Calculated properties

Task: estimate the r2SCAN+U result for NiCr<sub>3</sub>(PO<sub>4</sub>)<sub>6</sub> in No. 1.
Answer: slope of ln(magnetic moment) vs. ln(volume) 2.47 and K 52.1 GPa

Q: What does r2SCAN shifted to the HSE06 gap give for CePaN<sub>2</sub>Te in No. 107?
A: The n<sub>o</sub>(589 nm) is 2.13 and the c-axis refractive index at 589 nm is 1.74.

Task: estimate the r2SCAN meta-GGA result for HfTa2Fe9 in R-3m.
Answer: average atomic basin volume of hafnium from Bader analysis 14.1 Å^3, average atomic basin volume of tantalum from Bader analysis 15.5 Å^3 and average atomic basin volume of iron from Bader analysis 12.9 Å^3

Task: estimate the r2SCAN meta-GGA result for MnFeSi in No. 189.
Answer: closest Fe–Si contact distance 2.30 Å and closest Mn–Si contact distance 2.50 Å

Q: What does r2SCAN meta-GGA give for SrPd<sub>3</sub>Si<sub>2</sub> in No. 74?
A: The formation enthalpy is -0.78 eV/atom.

Task: estimate the r2SCAN meta-GGA result for Mg4In2Sn3 in P-1.
Answer: formation enthalpy -0.06 eV/atom

Q: What does r2SCAN+rVV10 give for Sc<sub>2</sub>PuCl<sub>6</sub> in No. 12?
A: The m<sub>h</sub>* (∥ a) is 1.7 m0 and the effective mass of holes in the b direction is 2.6 m0.

Q: What does r2SCAN meta-GGA give for Ca<sub>2</sub>Rh<sub>3</sub>O<sub>8</sub> in No. 12?
A: The dE_g/dP is -4.5 meV/GPa, the calculated dE_g/d ln V is 0.60 eV, the calculated volume deformation potential of the minimum direct band gap is 0.78 eV, the slope of ln(magnetic moment) vs. ln(volume) is 0.47 and the K is 134 GPa.

Task: estimate the r2SCAN meta-GGA result for Y<sub>6</sub>AtO<sub>12</sub> in No. 148.
Answer: main component V<sub>zz</sub> of the EFG tensor at Y -10.9 ×10²¹ V/m², (V<sub>xx</sub> − V<sub>yy</sub>)/V<sub>zz</sub> at the Y site 0.31, main component V<sub>zz</sub> of the EFG tensor at At -3.33 ×10²¹ V/m² and (V<sub>xx</sub> − V<sub>yy</sub>)/V<sub>zz</sub> at the At site 0.00

Task: estimate the r2SCAN meta-GGA result for Rb<sub>2</sub>CuPu<sub>3</sub>O<sub>12</sub> in No. 2.
Answer: abs(m<sub>spin</sub>) on Cu (SOC) 0.62 Bohr magnetons and total spin magnetic moment with spin-orbit coupling 0.87 μB per formula unit

Task: estimate the r2SCAN meta-GGA result for La<sub>3</sub>Ni<sub>2</sub>Ge<sub>3</sub> in No. 63.
Answer: interband part of Im ε(ω) at a photon energy of 3 eV 13 and interband part of Im ε(ω) at a photon energy of 5 eV 9.2

Task: estimate the r2SCAN meta-GGA result for CaHfZn17 in R3m.
Answer: bare conduction-electron plasma energy E<sub>p</sub> 3.94 eV, lowest plasmon excitation energy 12.45 eV, Q<sub>LSP</sub> (−ε′/ε″) at 633 nm 0.10, percentage of solar radiation absorbed by an opaque slab 34 %, visible transmittance T<sub>vis</sub> at a film thickness of 10 nm 14 % and spectral width of the hyperbolic regime 0.00 eV